## Co2PtTi (space group P21/m, #11)
LDA results
net moment: 0.47 μB/atom

## AuCr2Se4 (space group Fd-3m, #227)
LDA results
net moment: 0.74 μB/atom

## Pt3Cr (space group I4/mmm, #139), ↑↓↑↓ spin stacking of (110) planes
r²SCAN results
net moment: 0.00 μB/atom
experiment: Pt3Cr (Cu3Au type, Pm-3m): saturation moment per atom = 0.545 μB (0 K, ordered state)

## VInCaF6 (space group P312, #149), ε_[0001] = +2%, uniaxial
LDA+U results
net moment: 0.22 μB/atom